Simulation summary

- La₂Ru₂Ga₃ [P1̄, No. 2]: r2SCAN formation energy from the elements -0.57 eV per atom
- Sr4IrGa3 [Pmm2]: r2SCAN formation energy from the elements -0.47 eV per atom
- Hg₃MoTe₂F₆ [C2/m, No. 12]: r²SCAN+U+rVV10 principal component of the electric field gradient at the molybdenum site -15.0 ×10²¹ V/m², quadrupole asymmetry parameter for molybdenum 0.09, magnitude of CQ(Mo) 7.96 MHz, highest-frequency Mo NQR line 2.39 MHz, principal component of the electric field gradient at the tellurium site -17.8 ×10²¹ V/m², quadrupole asymmetry parameter for tellurium 0.55
- Pt2Ag3Au4 [C2/m]: r2SCAN interband ε2 at 3 eV 9.6, interband ε2 at 5 eV 5.1